First-principles data

Formula  Space group  System  Functional  Result
Hf6PtAl2 intermetallic  P-62m, No. 189  under 4 GPa  r²SCAN  density of states within about 0.2 eV of the Fermi level 0.720 states/eV per atom
In2AlGaS4  P1  -  GGA-PBEsol  bulk modulus 23 GPa